the reaction N2H4* → 2 NH2* on Mo(110) precovered with 1.1 PhEt per nm², 1.75 nm² cell, PhEt: ethylbenzene by rev-vdW-DF2 (remark: this method missed its lab check on clean surfaces' barriers; any barrier to entering the layer is left out) -> E_TS − E(gas-phase reactant) -1.25 eV